## amorphous Sb55Ga11Se18Te16
r2SCAN+rVV10 results
remark: a learned potential made the glass
volumetric mass density: 5.767 g/cm^3
Young modulus: 29.1 GPa
average coordination number Z: 3.00
average bond length d_avg: 2.768 Å
formation energy per atom: -0.0890 eV per atom

## amorphous 53.8SnO2–18.6Ga2O3–9.6In2O3–17.9ZnO (mol%)
r2SCAN+rVV10 results
remark: a learned potential made the glass
volumetric mass density: 6.276 g/cm^3
Young modulus: 128 GPa
mean coordination of the cations: 5.37
average bond length d_avg: 2.033 Å
formation energy per atom: -1.82 eV per atom

## amorphous Si93Al7 oxide
r2SCAN+rVV10 results
remark: a learned potential made the glass
volumetric mass density: 2.275 g/cm^3
Young modulus: 72.2 GPa
mean coordination of the cations: 3.99
average bond length d_avg: 1.628 Å
formation energy per atom: -2.96 eV per atom

## amorphous Ge40Te53S7
r2SCAN with HSE06's shift results
remark: a learned potential made the glass; this method failed a lab check: Tauc gap, between like materials
calculated optical band gap Eg from the Tauc plot: 0.455 eV

## amorphous Si85Ca15 oxynitride with 52% N
r2SCAN+rVV10 results
remark: a learned potential made the glass
volumetric mass density: 2.835 g/cm^3
Young modulus: 152 GPa
mean coordination of the cations: 4.35
average bond length d_avg: 1.872 Å
formation energy per atom: -1.99 eV per atom

## amorphous La0.73Hf0.27O1.492N0.095
r2SCAN with HSE06's shift results
remark: a learned potential made the glass
calculated optical band gap Eg from the Tauc plot: 4.00 eV
optical constant n at 633 nm: 2.125

## amorphous 83Nb2O5–17Ta2O5 (mol%)
r2SCAN+rVV10 results
remark: a learned potential made the glass
mean coordination of the cations: 5.45
average bond length d_avg: 1.947 Å
formation energy per atom: -2.87 eV per atom

## amorphous 87.6SiO2–6.7P2O5–5.6Al2O3 (mol%)
r²SCAN results
remark: a learned potential made the glass
DC dielectric constant: 3.96

## amorphous Fe63Zr20B17
r²SCAN results
remark: a learned potential made the glass
volumetric mass density: 7.138 g/cm^3
average coordination number Z: 11.8
average bond length d_avg: 2.611 Å
formation energy per atom: -0.0303 eV per atom

## amorphous Ge39Sb12Se27S22
r²SCAN results
remark: a learned potential made the glass
DC dielectric constant: 21.0

## amorphous 41.8La2O3–58.2SiO2 (mol%)
a learned potential results
volumetric mass density: 4.942 g/cm^3
number density (ρN): 66.68 atoms/nm³
average cation CN: 5.967

## amorphous Sb59Te23Se18
r2SCAN+rVV10 results
remark: a learned potential made the glass
volumetric mass density: 5.858 g/cm^3
Young modulus: 25.0 GPa
average coordination number Z: 2.74
average bond length d_avg: 2.834 Å
formation energy per atom: -0.00341 eV per atom

## amorphous 70.6SiO2–17.6Na2O–11.8ZrO2 (mol%)
r2SCAN with HSE06's shift results
remark: a learned potential made the glass
calculated optical band gap Eg from the Tauc plot: 5.92 eV
optical constant n at 633 nm: 1.574

## amorphous 71SnO2–29GeO2 (mol%)
r2SCAN with HSE06's shift results
remark: a learned potential made the glass
calculated optical band gap Eg from the Tauc plot: 2.48 eV
optical constant n at 633 nm: 1.989

## amorphous 31.7B2O3–56.1SiO2–12.2P2O5 (mol%)
r2SCAN with HSE06's shift results
remark: a learned potential made the glass
calculated optical band gap Eg from the Tauc plot: 7.77 eV
optical constant n at 633 nm: 1.475

## amorphous La64Si20Hf16 oxynitride with 50% N
r2SCAN+rVV10 results
remark: a learned potential made the glass
volumetric mass density: 6.343 g/cm^3
Young modulus: 94.2 GPa
mean coordination of the cations: 5.61
average bond length d_avg: 2.348 Å
formation energy per atom: -2.53 eV per atom

## amorphous Zr67Al33 oxide
r²SCAN results
remark: a learned potential made the glass
DC dielectric constant: 18.3

## amorphous Zn35Ga32Al22Sn11 oxide
r2SCAN with HSE06's shift results
remark: a learned potential made the glass
optical constant n at 633 nm: 1.899

## amorphous In66Al21Si13 oxide
r²SCAN results
remark: a learned potential made the glass
DC dielectric constant: 12.4

## amorphous Ge25Si8Se53Te14
r2SCAN with HSE06's shift results
remark: a learned potential made the glass
optical constant n at 1550 nm: 2.727

## amorphous Ge30Te45Se25
r2SCAN with HSE06's shift results
remark: a learned potential made the glass; this method failed a lab check: Tauc gap, between like materials
calculated optical band gap Eg from the Tauc plot: 0.741 eV

## amorphous As27Ge13Se52S8
r²SCAN results
remark: a learned potential made the glass
DC dielectric constant: 9.49

## amorphous Sn50In35Al15 oxide
r2SCAN+rVV10 results
remark: a learned potential made the glass
volumetric mass density: 6.333 g/cm^3
Young modulus: 126 GPa
mean coordination of the cations: 5.70
average bond length d_avg: 2.078 Å
formation energy per atom: -1.96 eV per atom

## amorphous Ge31Si9Te43S17
r2SCAN with HSE06's shift results
remark: a learned potential made the glass; this method failed a lab check: Tauc gap, between like materials
calculated optical band gap Eg from the Tauc plot: 0.657 eV